| compound | system | theory | remark | result |
|---|---|---|---|---|
| hydroxylated α-cristobalite SiO2(101) with 4.9 single silanols per nm² | reaction O-SiH2(NHtBu)* + O3 → O-SiH(NHtBu)(OOOH)* (oxidant's insertion; following O-H* + SiH2(NHtBu)2 → O-SiH2(NHtBu)* + tBuNH2; the grafted Si is bonded to one O of the surface), surface supercell of 1.63 nm² | r2SCAN+rVV10 | not checked against measurements; one determinant describes ozone poorly | activation barrier (from the adsorbed state) 0.10 eV; transition-state energy (relative to the separated reactants) -0.23 eV; reverse barrier 3.55 eV; overall barrier (largest rise from any state to a later one) 0.10 eV |
| bare Si(100) surface with buckled (asymmetric) dimers ordered p(2×2) | reaction Ti(NMe2)4 → Ti(NMe2)3* + NMe2* (dissociative adsorption), surface supercell of 1.18 nm² | r2SCAN+rVV10 | this method missed its lab check on barriers; a lower path may exist; crowded by its periodic images | activation barrier (from the adsorbed state) 0.29 eV |